Computed values

We ran r2SCANh on Be$_{8}$Ge$_{8}$BiP$_{15}$ (No. 1) and found that its calculated smallest valence-to-conduction band separation at the same k-point is 1.04 eV, its calculated electronic band gap E$_{g}$ with SOC included is 0.57 eV, its calculated density is 3.83 g/cm3 and its energy relative to competing phases is 73 meV atom⁻¹. We ran r²SCAN on zinc aluminate spinel (100) and found that its E$_{surf}$ is 1.7 J m⁻². We ran HSE on YAlSe$_{2}$ (No. 166) and found that its calculated smallest valence-to-conduction band separation at the same k-point is 1.27 eV and its calculated electronic band gap E$_{g}$ with SOC included is 0.09 eV. When PtAlSi (111) (No. 64) is calculated with r²SCAN, the E$_{surf}$ is 1.4 J m⁻². When Mn13Pt6Sb13 (R3) is calculated with r²SCAN, the bulk modulus K is 80 GPa. When Ni2SnBr6 (P-31c) is calculated with r2SCAN+rVV10, the bulk modulus K is 22 GPa. We ran r²SCAN on pyrochlore calcium pyrotantalate (100) and found that its E$_{surf}$ is 1.7 J m⁻². We ran r²SCAN on Ag$_{7}$NiAl$_{8}$Te$_{15}$I ($\bar{1}$11) (No. 1) (spin polarization neglected) and found that its E$_{surf}$ is 0.3 J m⁻². When cubic Laves phase NaAu$_{2}$ is calculated with r2SCAN-L, the calculated density is 11.15 g/cm3 and the DOS at E$_{F}$ is 0.27 per eV per atom. When Ag$_{3}$TaO$_{4}$ (211) (No. 217) is calculated with r²SCAN (remark: perhaps lowered by a distortion), the E$_{surf}$ is 0.6 J m⁻². We ran r2SCAN, against HSE06's band edges on Ni$_{Cu}$ in CuZn$_{2}$AlS$_{4}$ (No. 31) and found that its donor depth below E$_{c}$ is 2.19 eV, its acceptor transition level relative to the valence band maximum is 2.55 eV, its min(E$_{T}$ − E$_{V}$, E$_{C}$ − E$_{T}$) for the deepest defect level is 1.02 eV, its E$_{peak}$ of the acceptor emission is 1.98 eV and its classical carrier capture barrier ΔE$_{b}$ is 4.68 eV. When lithium aluminum disulfide (No. 122) is calculated with r²SCAN, the calculated density is 2.06 g/cm3, the energy relative to competing phases is -87 meV atom⁻¹ and the cohesive energy E$_{c}$ is 4.24 eV per atom. We ran r²SCAN on Zr$_{4}$TiC$_{2}$N$_{3}$ (No. 12) and found that its shear modulus G is 177 GPa and its Young's modulus of elasticity is 429 GPa. When Tb$_{2}$CdS$_{4}$ (No. 227) is calculated with r²SCAN, the mean atomic volume is 26 Å3/atom. We ran RPBE on NiIrGe3 (Pnma) (remark: −0.42 eV and +0.04 eV on other faces) and found that its adsorption energy of atomic hydrogen at the GGA-RPBE level is -0.34 eV. We ran the study of adsorption in HSE06+D4 (starting from r2SCAN's structures) on anatase titanium(IV) oxide (101) (No. 141) and found that its E$_{ads}$ of H$_{2}$O (HSE06+D4) is -0.82 eV, its E$_{ads}$ of NH$_{3}$ (HSE06+D4) is -1.08 eV and its H$_{2}$O adsorption energy minus NH$_{3}$ adsorption energy using HSE06 with Grimme's D4 dispersion correction is 0.26 eV. We ran HSE on K2Sn2O3 (P41212) and found that its calculated E$_{gap}$ is 1.8 eV. We ran the study of doping limits (r2SCAN+rVV10, against HSE06's band edges) on NaBeP (No. 194) and found that its E$_{F}$ − E$_{V}$ at the p-type doping limit is -0.31 eV and its n-type doping limit below the conduction band minimum is -0.52 eV. We ran r²SCAN on Hf$_{2}$IrPdSnAs (10$\bar{1}$4) (No. 160) (remark: may be polar) and found that its E$_{surf}$ is 1.9 J m⁻². When Ba$_{3}$GaN$_{3}$ (10$\bar{1}$1) (No. 176) is calculated with r2SCAN+rVV10, the E$_{surf}$ is 0.6 J m⁻². When NaSr$_{7}$Ir$_{4}$Ta$_{4}$O$_{24}$ (100) (No. 1) is calculated with r²SCAN, the E$_{surf}$ is 1.4 J m⁻². When α-Y$_{2}$TiO$_{5}$ is calculated with an optimally tuned hybrid (PBE-based), the optimally tuned short-range exact-exchange fraction is 27.3 % and the spread of the Wannier function used for tuning is 1.22 Å². When NdSb$_{5}$O$_{12}$ (No. 166) is calculated with r²SCAN, the bulk modulus K is 99 GPa. We ran r2SCAN+rVV10 on Sr$_{2}$Mg$_{2}$Sb$_{2}$Te (01$\bar{1}$5) (No. 166) and found that its ionisation energy is 4.2 eV.